Computed values

tetragonal SiS2 in I-42d, -1.5% biaxial strain in the (001) plane; PBE; E(ε) − E(0) 0.955 meV atom⁻¹; mean in-plane normal stress in the tension-positive convention -0.366 GPa
cubic InP in F-43m, No. 216, +1.5% biaxial strain in the (111) plane, other dimensions held; MACE-MPA-0 (machine-learned potential); E(ε) − E(0) 5.936 meV atom⁻¹; mean in-plane normal stress in the tension-positive convention 2.297 GPa
zinc-blende GaP, +1.5% biaxial strain in the (001) plane, other dimensions held; MACE-MPA-0 (machine-learned potential); E(ε) − E(0) 5.213 meV atom⁻¹; mean in-plane normal stress in the tension-positive convention 2.600 GPa
hexagonal ordered Si0.5Sn0.5 in P6_3mc, No. 186, +2.25% biaxial strain in the (0001) plane, other dimensions held; AM05; E(ε) − E(0) 11.51 meV atom⁻¹; mean in-plane normal stress in the tension-positive convention 2.988 GPa
wurtzite ZnO in P63mc, +3.6% biaxial strain in the (0001) plane, other dimensions held; rigid-ion Morse (force field); E(ε) − E(0) 29.79 meV atom⁻¹; mean in-plane normal stress in the tension-positive convention 10.40 GPa
rhombohedral Li1 N1 O3 in R-3c, No. 167, +2.4% biaxial strain in the (0001) plane; PBE+D4; E(ε) − E(0) 3.888 meV atom⁻¹; mean in-plane normal stress in the tension-positive convention 2.493 GPa
hexagonal Al1 N1 Ti2 in P6_3/mmc, No. 194, +1% biaxial strain in the (0001) plane, other dimensions held; CHGNet 0.3.0 (machine-learned potential); E(ε) − E(0) 2.134 meV atom⁻¹; mean in-plane normal stress in the tension-positive convention 2.551 GPa
trigonal Al1 H1 Si1 Sr1 in P3m1, No. 156, -2.25% biaxial strain in the (0001) plane; r2SCAN; E(ε) − E(0) 11.40 meV atom⁻¹; mean in-plane normal stress in the tension-positive convention -4.332 GPa
wurtzite GaN in P63mc, -1.6% biaxial strain in the (11-20) plane; GFN1-xTB (tight binding); E(ε) − E(0) 4.250 meV atom⁻¹; mean in-plane normal stress in the tension-positive convention -3.333 GPa
rhombohedral ordered In0.5Ga0.5N in R-3m, No. 166, -3% biaxial strain in the (0001) plane; GFN1-xTB (tight binding); E(ε) − E(0) 15.44 meV atom⁻¹; mean in-plane normal stress in the tension-positive convention -6.844 GPa
Mg2GeO4 in Fd-3m, +1.5% biaxial strain in the (001) plane; PET-MAD-S 1.6 (machine-learned potential); E(ε) − E(0) 4.216 meV atom⁻¹; mean in-plane normal stress in the tension-positive convention 4.361 GPa
cubic F1 K1 in Fm-3m, No. 225, +3% biaxial strain in the (001) plane, other dimensions held; PBEsol; E(ε) − E(0) 6.536 meV atom⁻¹; mean in-plane normal stress in the tension-positive convention 2.066 GPa